Relaxed structures from a DFT study of the gas-phase protolysis Rh(CH2CHCH2)(CO)2 + CH3CH2OH → Rh(CH3CH2O)(CO)2 + CH3CHCH2

They can include metastable forms and fragments. Learned potentials proposed many of the starting structures.

The products' complex (7 C, 11 H, 3 O and 1 Rh atoms, singlet), relaxed in ωB97X-D3(BJ):
22
pbc="F F F"
Rh 0.073 0.903 0.671
C 1.931 0.475 -0.598
H 2.715 1.203 -0.363
H 1.426 0.561 -1.563
C 1.757 -0.642 0.172
H 1.063 -1.405 -0.199
C 2.594 -1.003 1.367
H 3.257 -1.844 1.1
H 3.222 -0.164 1.701
C 1.117 1.802 1.929
O 1.774 2.35 2.689
C -1.519 1.535 1.478
O -2.47 1.913 1.972
C -2.552 -0.966 -2.181
H -2.058 -0.554 -3.075
H -3.639 -1.001 -2.365
H -2.189 -1.996 -2.035
C -2.23 -0.115 -0.96
H -2.761 -0.533 -0.078
H -2.635 0.908 -1.115
O -0.842 -0.089 -0.754
H 1.967 -1.336 2.207
